compound, space group, case, theory, remark, aluminum-27 A-tensor principal value closest to zero [MHz], intermediate-magnitude principal value of the ²⁷Al hyperfine tensor [MHz], principal ²⁷Al hyperfine coupling of largest magnitude [MHz]
wurtzite aluminum nitride, P6_3mc, "substitutional O on the N site adjacent to substitutional Sc on the Al site, charge 0, spin 1/2, about C1 symmetry, nucleus: Al with 3 N at 1.89 to 1.92 Å and 1 O at 1.96 Å, 2.94 Å from the atom with the most spin", DFT-HSE06, the isotropic part lacks core polarization, 93.1, 93.1, 138